monoclinic Na$_{2}$Ca(PO$_{4}$)F (space group P2$_{1}$/c, #14) by r2SCAN, harmonic => maximum phonon frequency (r2SCAN) 1130 1/cm, r2SCAN minimum phonon frequency ω$_{min}$ over cell-doubling modes (< 0 if imaginary) 47 1/cm, upper bound over lower bound of the lowest forbidden phonon frequency range (DFT-r2SCAN, 1 if there is none) 1.18
orthorhombic intermetallic TaNiGa (space group Pnma, #62) by r2SCAN, harmonic => maximum phonon frequency (r2SCAN) 305 1/cm, r2SCAN minimum phonon frequency ω$_{min}$ over cell-doubling modes (< 0 if imaginary) 56 1/cm, upper bound over lower bound of the lowest forbidden phonon frequency range (DFT-r2SCAN, 1 if there is none) 1.08, RMS displacement of Ni along one axis at 0 K (r2SCAN) 0.0399 Å, mean vibration frequency of nickel atoms with the r²SCAN meta-GGA 205 1/cm, ⟨F⟩_Ni (r²SCAN) 158 N/m
monoclinic Tb$_{11}$CdAuGe$_{8}$Si$_{3}$O$_{42}$ (space group C2/m, #12) by r2SCAN, harmonic => maximum phonon frequency (r2SCAN) 784 1/cm, r2SCAN minimum phonon frequency ω$_{min}$ over cell-doubling modes (< 0 if imaginary) 20 1/cm, upper bound over lower bound of the lowest forbidden phonon frequency range (DFT-r2SCAN, 1 if there is none) 1, RMS displacement of Ge along one axis at 0 K (r2SCAN) 0.0319 Å, mean vibration frequency of germanium atoms with the r²SCAN meta-GGA 274 1/cm, ⟨F⟩_Ge (r²SCAN) 380 N/m
orthorhombic SrTi$_{2}$O$_{5}$ (strontium titanium oxide) (space group Cmcm, #63) by r2SCAN, harmonic => maximum phonon frequency (r2SCAN) 757 1/cm, minimum phonon frequency at zone-boundary points that double the primitive cell (r2SCAN, imaginary shown as negative) 34 1/cm, upper bound over lower bound of the lowest forbidden phonon frequency range (DFT-r2SCAN, 1 if there is none) 1
monoclinic NiMn$_{5}$N$_{5}$ (nickel manganese nitride) (space group C2/m, #12) by r2SCAN, harmonic => maximum phonon frequency (r2SCAN) 580 1/cm, r2SCAN minimum phonon frequency ω$_{min}$ over cell-doubling modes (< 0 if imaginary) 99 1/cm, upper bound over lower bound of the lowest forbidden phonon frequency range (DFT-r2SCAN, 1 if there is none) 1, volumetric heat capacity at 298 K in the harmonic approximation (r2SCAN) 3.48 MJ/(m³·K)
tetragonal Ti$_{2}$Fe$_{2}$Ir$_{2}$ZnSi (space group P$\bar{4}$m2, #115) by r2SCAN, harmonic => maximum phonon frequency (r2SCAN) 412 1/cm, r2SCAN minimum phonon frequency ω$_{min}$ over cell-doubling modes (< 0 if imaginary) 87 1/cm, upper bound over lower bound of the lowest forbidden phonon frequency range (DFT-r2SCAN, 1 if there is none) 1, RMS displacement of Zn along one axis at 0 K (r2SCAN) 0.0373 Å, mean vibration frequency of zinc atoms with the r²SCAN meta-GGA 202 1/cm, ⟨F⟩_Zn (r²SCAN) 166 N/m